Calculated properties

The (Hf_Al + Ca_Al) complex in wurtzite AlN (P63mc) (spin-1/2 center with charge -1 and roughly C1 symmetry) was studied in PBEsol on HSE06 geometries, where its total spin population on the Al atoms equals 0.34 electrons, its total spin population on the Ca atoms equals 0.05 electrons, its total spin population on the Hf atoms equals 0.26 electrons and its total spin population on the N atoms equals 0.35 electrons.

Within DD-PBE0 on HSE06 geometries, the (La_Al + C_Al) complex in sapphire (Al2O3) (spin-1/2 center with charge -2 and roughly C1 symmetry) is found to have a total spin population on the Al atoms of 0.04 electrons, a total spin population on the C atoms of 0.73 electrons, a total spin population on the La atoms of 0.01 electrons and a total spin population on the O atoms of 0.22 electrons.

Within r2SCAN on HSE06 geometries, Al on Ge's site next to N on O's site in α-quartz GeO2 (P3121) (charge 0, spin 1, about C1 symmetry) is found to have a total spin population on the Al atoms of -0.01 electrons, a total spin population on the Ge atoms of 0.00 electrons, a total spin population on the N atoms of 1.80 electrons and a total spin population on the O atoms of 0.21 electrons.

Within r2SCAN on HSE06 geometries, the (H_i + Al_Ti) complex in rutile TiO2 (spin-1/2 center with charge +1 and roughly C1 symmetry) is found to have a total spin population on the Al atoms of -0.01 electrons, a total spin population on the H atoms of 0.00 electrons, a total spin population on the O atoms of 1.07 electrons and a total spin population on the Ti atoms of -0.06 electrons.